Computed values

Ca2NiPt3Al4 in P-4m2; r²SCAN; interband contribution to ε_2 at 0.5 eV 105; interband contribution to ε_2 at 0.75 eV 67; interband contribution to ε_2 at 1 eV 39; interband contribution to ε_2 at 1.25 eV 32; interband contribution to ε_2 at 1.5 eV 22; interband contribution to ε_2 at 2 eV 13